{"formula": "Mg3Ni2In2", "sg": "R-3m", "case": "neutral antisite Ni on the Mg sublattice (Ni_Mg) (14-fold site), 28-atom supercell, referenced to the pure elements", "xc": "vdW-DF-C09", "remark": "doubtful: it includes the strain energy of another functional's geometry", "defect formation energy [eV]": 0.4}